Compound	System	Method	Remark	Shortest bond length Al-O [Å]	Longest bond length Al-O [Å]	Bond length Al-N (to the adsorbate) [Å]
amorphous Al$_{2}$O$_{3}$ with a surface OH density of 7.2 nm⁻²	surface Al atom (bonded to 4 O, and to N of the adsorbate; 1.0 Å below the adsorbate-free surface's top heavy atom) beside intact adsorbed Ta(NMe2)5, adsorbed at an areal density of 0.45/nm²	r2SCAN+rVV10	one small patch, and a learned potential made the glass; the surface is metastable, as it has a lower form; partly dissociated, with a bond stretched by over 18%; at best metastable, as a reacted form is lower; a bond of the surface opens	1.79	1.94	1.99